Computed values

At the r2SCAN + Landauer transport level, F at the (20-21)[1-210] symmetric tilt grain boundary in hcp Ru (substitutional solute on the Ru site, 4.18 atoms nm⁻²) (remark: this method missed its lab check on pure metals' clean boundaries; the solute changed the boundary's structure; may not be converged) shows a specific resistance added to the clean boundary's of 0.264 fΩ m², a specific resistance of 0.730 fΩ m², a mean electron reflection probability of 52.3 % and a Landauer conductance per area of 0.7161 ×10¹⁵ S/m². According to r2SCAN + Landauer transport, the B-decorated bcc W Σ11(113)[1-10] symmetric tilt GB (at interstitial sites, 3.0 atoms nm⁻² of solute) (remark: this method missed its lab check on pure metals' clean boundaries; the functionals differ widely on the added resistance; may not be converged) has a specific resistance added to the clean boundary's of 0.11 fΩ m², a specific resistance of 1.46 fΩ m², a mean electron reflection probability of 55.5 % and a Landauer conductance per area of 0.3814 ×10¹⁵ S/m². According to PBEsol + Landauer transport, B in the Σ17 (410)[001] symmetrical tilt grain boundary of fcc Cu (at interstitial sites, 1.26 atoms nm⁻² of solute) (remark: the same calculation in r2SCAN missed its lab check on pure metals' clean boundaries; may not be converged) has a specific resistance added to the clean boundary's of 0.031 fΩ m², a specific resistance of 0.159 fΩ m², a mean electron reflection probability of 15.3 % and a Landauer conductance per area of 0.9643 ×10¹⁵ S/m². At the r2SCAN + Landauer transport level, the P-decorated Σ9 (114)[1-10] symmetric tilt grain boundary in fcc Ir (substitutional solute on the Ir site, 0.8 atoms nm⁻²) (remark: this method missed its lab check on pure metals' clean boundaries; a lower structure may exist; may not be converged) shows a specific resistance added to the clean boundary's of 0.019 fΩ m², a specific resistance of 0.569 fΩ m², a mean electron reflection probability of 53.8 % and a Landauer conductance per area of 0.9449 ×10¹⁵ S/m². At the r2SCAN + Landauer transport level, Zn solute at the fcc Rh Σ5 (001) twist boundary (substitutional solute on the Rh site, 1.38 atoms nm⁻²) (remark: this method missed its lab check on pure metals' clean boundaries; may not be converged) shows a specific resistance added to the clean boundary's of 0.038 fΩ m², a specific resistance of 0.436 fΩ m², a mean electron reflection probability of 51.0 % and a Landauer conductance per area of 1.168 ×10¹⁵ S/m².